Computed values

Within LDA, a neutral Cu interstitial in Sc2InGaO6 (space group R3) (40-atom cell, from the pure elements) (remark: doubtful: it includes the strain energy of another functional's geometry) is found to have a defect formation enthalpy ΔHf of 4.0 eV.
Within PBEsol, the (110) face of gallium antimonide (GaSb) (17.3 Å film) is found to have a surface energy per unit area of 0.6 J/m^2.
Within PBE, ordered AlP0.8As0.2 (space group R3m, no. 160) is found to have a polycrystalline transverse sound velocity of 4.193 km/s and a θD^el of 500.0 K.
Within PBEsol, the (10-10) face of wurtzite gallium arsenide (space group P63mc, no. 186) (6.9 Å film) is found to have a surface energy per unit area of 0.6 J/m^2. Experimentally, GaAs (F-43m) has a surface energy of 0.76 J/m² (single crystal, (110) face, double cantilever beam).
The (111) face of L12 LaPd3 (9.8 Å film) was studied in r2SCAN, where its workfunction equals 3.5 eV.
CdGeCl6 (space group R3, no. 146) was studied in PBE+D3(BJ), where its lowest zone-centre optic mode frequency (negative when imaginary) equals 48.62 cm⁻¹, its mean electronic dielectric constant ε∞ equals 3.449 and its n_avg (long-wavelength limit, mean over directions) equals 1.857.
Within PBEsol, InScZnO4 (space group R3m, no. 160) is found to have a θD^el of 449.6 K.
Within r2SCAN+D3(BJ)-ATM, the (110) face of ordered Sc0.75In0.25N (space group P4/mmm, no. 123) (6.8 Å film) is found to have a theoretical Eg^dir of 1.599 eV.
In2Ga2SbAsBi2 (space group R3m) was studied in PBEsol, where its density of electronic states g(E) within roughly 0.4 eV on either side of the Fermi level equals 0.141 states/eV per atom and its excess enthalpy over a mechanical mixture of R3m InGaSbBi and R3m InGaAsBi equals 5.681 meV per atom.
Within r2SCAN, the (010) face of NiCu2 (space group Immm, no. 71) (14.1 Å film) is found to have a workfunction of 4.8 eV.
ordered Al0.25In0.5Ga0.25Te0.5Se0.5 (space group C2, no. 5) was studied in r2SCAN (remark: doubtful: it includes the strain energy of another functional's geometry), where its E_f equals -0.3 eV atom⁻¹.
Neutral V_Sn in HfSn2GeO8 (space group Immm, no. 71) (24-atom cell, from the pure elements) was studied in MACE-MPA-0 (machine-learned potential), where its defect formation enthalpy ΔHf equals 10.8 eV.